crystal & space group & system & theory & remark & result \\
\hline
ScCuSi & Pnma & CB electrons & HSE06 + spin-orbit coupling & - & S at carrier concentration 1e+18 cm⁻³ and T = 900 K 4 uV/K; S at carrier concentration 1e+19 cm⁻³ and T = 900 K 3 uV/K; S at carrier concentration 1e+20 cm⁻³ and T = 900 K 1 uV/K; S at carrier concentration 1e+21 cm⁻³ and T = 900 K -22 uV/K \\
beta-PtO$_{2}$ & Pnnm & - & r2SCAN & - & max. phonon frequency 736 cm^-1; maximum ω$_{LO}$(Γ) 731 cm^-1; first moment of the normalized phonon density of states 425 cm^-1; Debye temperature from the first moment of the phonon density of states 815 K; width of the widest forbidden frequency range between phonon bands 150 cm^-1; vibrational zero-point energy 79.0 meV/atom \\
KPrTe2 & R-3m & holes & r²SCAN + spin-orbit coupling & - & S at carrier concentration 1e+18 cm⁻³ and T = 300 K 398 uV/K; S at carrier concentration 1e+19 cm⁻³ and T = 300 K 210 uV/K; S at carrier concentration 1e+20 cm⁻³ and T = 300 K 80 uV/K; S at carrier concentration 1e+21 cm⁻³ and T = 300 K 29 uV/K \\
BaCa$_{2}$Ti$_{2}$H$_{14}$ & I4/mmm & - & r2SCAN & - & u$_{rms}$ of Ba along c at 298 K 0.092 angstrom; root-mean-square displacement of barium perpendicular to the c axis at 298 K 0.092 angstrom; u$_{rms}$ of Ca along c at 298 K 0.087 angstrom; root-mean-square displacement of calcium perpendicular to the c axis at 298 K 0.090 angstrom; u$_{rms}$ of Ti along c at 298 K 0.067 angstrom; root-mean-square displacement of titanium perpendicular to the c axis at 298 K 0.074 angstrom \\
Ca$_{6}$Te$_{5}$Se & C2/m & p-type transport & r²SCAN + spin-orbit coupling & - & maximum PF/τ at room temperature 5.1 ×10¹⁰ W/(m K² s); maximum PF/τ at 600 K 14 ×10¹⁰ W/(m K² s); maximum PF/τ at 900 K 23 ×10¹⁰ W/(m K² s) \\
Ca$_{2}$NiTiO$_{6}$ & R$\bar{3}$ & - & r²SCAN+U & - & phonon free energy at 50 K 66 meV/atom; phonon free energy at 100 K 65 meV/atom; phonon free energy at 200 K 57 meV/atom; phonon free energy at 298 K 42 meV/atom; phonon free energy at 600 K -41 meV/atom; phonon free energy at 1000 K -207 meV/atom \\
La$_{3}$AsO$_{3}$ & C2/m & at 300 K & r2SCAN & - & ω at 50% κ$_{ph}$ accumulation (100 nm grains) 66 cm^-1; ω at 90% κ$_{ph}$ accumulation (100 nm grains) 164 cm^-1 \\
CaRhF$_{5}$ & C2/c & p-type transport & HSE06 + spin-orbit coupling & The holes are so heavy that they may hop rather than move in bands, which the calculation assumes & S at carrier concentration 1e+18 cm⁻³ and T = 300 K 774 uV/K; S at carrier concentration 1e+19 cm⁻³ and T = 300 K 576 uV/K; S at carrier concentration 1e+20 cm⁻³ and T = 300 K 377 uV/K; S at carrier concentration 1e+21 cm⁻³ and T = 300 K 177 uV/K \\
Mg$_{3}$BN$_{3}$ & P4/mmm & - & r2SCAN & - & conduction-band Fröhlich electron–phonon coupling constant 1.14; polaronic binding energy of a conduction electron 78 meV; electron polaron mass 0.39 m_0; averaged LO-phonon energy E$_{LO}$ 68 meV \\
M-YTaO$_{4}$ & C2/c & p-type transport & HSE06 + spin-orbit coupling & - & S at carrier concentration 1e+18 cm⁻³ and T = 300 K 618 uV/K; S at carrier concentration 1e+19 cm⁻³ and T = 300 K 420 uV/K; S at carrier concentration 1e+20 cm⁻³ and T = 300 K 230 uV/K; S at carrier concentration 1e+21 cm⁻³ and T = 300 K 89 uV/K \\
Ba(OH)Br & Pnma & - & r2SCAN & - & square root of the per-axis mean-square displacement (MSD) of Ba at 298 K 0.139 angstrom; square root of the per-axis mean-square displacement (MSD) of O at 298 K 0.142 angstrom; square root of the per-axis mean-square displacement (MSD) of H at 298 K 0.252 angstrom; square root of the per-axis mean-square displacement (MSD) of Br at 298 K 0.150 angstrom \\
Re$_{4}$Si$_{7}$ & Cm & - & r²SCAN + spin-orbit coupling & The undoped crystal's own electrons and holes change the coefficient by 10 μV/K or more up to 10¹⁹ per cm³ at 300 K, up to 10²⁰ at 600 K and up to 10²⁰ at 900 K, and the second set's often at heavier doping and lower temperature too. Those values, of which some even have their sign reversed, hang on the overlap, and on giving electrons and holes the same relaxation time. HSE06 gives these bands a gap of 0.25 eV & ratio of electrical conductivity to relaxation time along the highest-conductivity axis at room temperature without doping 5.0 ×10¹⁸ per Ω m s; ratio of electrical conductivity to relaxation time along the highest-conductivity axis at 600 K without doping 8.4 ×10¹⁸ per Ω m s; ratio of electrical conductivity to relaxation time along the highest-conductivity axis at 900 K without doping 14 ×10¹⁸ per Ω m s; electrical conductivity divided by relaxation time (undoped, second-best conducting axis, 300 K) 3.3 ×10¹⁸ per Ω m s; electrical conductivity divided by relaxation time (undoped, second-best conducting axis, 600 K) 7.7 ×10¹⁸ per Ω m s; electrical conductivity divided by relaxation time (undoped, second-best conducting axis, 900 K) 12 ×10¹⁸ per Ω m s \\
Ca$_{2}$WO$_{5}$ & C2 & - & r2SCAN & - & ε$_{s}$ 9.3 \\
blödite-type Na$_{2}$Cd(SO$_{4}$)$_{2}$·4H$_{2}$O & - & - & r2SCAN & - & phonon free energy at 50 K 156 meV/atom; phonon free energy at 100 K 154 meV/atom; phonon free energy at 200 K 146 meV/atom; phonon free energy at 298 K 131 meV/atom; phonon free energy at 600 K 61 meV/atom; phonon free energy at 1000 K -77 meV/atom \\
marcasite-type FeP$_{2}$ & - & at 300 K & r2SCAN & - & phonon thermal conductivity in the a direction inside one 100 nm grain 39 W/mK; phonon thermal conductivity in the b direction inside one 100 nm grain 42 W/mK; intragranular κ$_{lat}$ along the c axis (grain size 100 nm) 51 W/mK \\
Ga$_{2}$TeSe$_{2}$ & I4$_{1}$md & p-type transport & r²SCAN + spin-orbit coupling & - & S at carrier concentration 1e+18 cm⁻³ and T = 600 K 579 uV/K; S at carrier concentration 1e+19 cm⁻³ and T = 600 K 384 uV/K; S at carrier concentration 1e+20 cm⁻³ and T = 600 K 214 uV/K; S at carrier concentration 1e+21 cm⁻³ and T = 600 K 110 uV/K \\